{"compound": "Ge (germanium)", "system": "substitutional tantalum (TaGe)", "method": "DD-RSH-CAM", "dNN(Ta–Ge) at q = +1 [Å]": 2.62, "displacement of Ta from the lattice site in charge state +1 [Å]": 2.21, "dNN(Ta–Ge) at q = -1 [Å]": 2.49, "displacement of Ta from the lattice site in charge state -1 [Å]": 0.07}